A surface Al atom (bonded to F and 3 O; 1.5 Å below the adsorbate-free surface's top heavy atom) beside reacted SiHCl3 (split into Cl2HSi (on O) and Cl (on Al)) on F-terminated amorphous Al2O3 (7.2 F nm⁻²) (adsorbed at a surface density of 0.90 × 10¹⁴ per cm²) was studied in r2SCAN+rVV10 (remark: one small patch, and a learned potential made the glass; the surface is metastable, as it has a lower form; other products may be lower), where its Al-F bond distance equals 1.65 Å, its shortest Al–O bond length equals 1.73 Å and its largest bond length d(Al–O) equals 1.88 Å.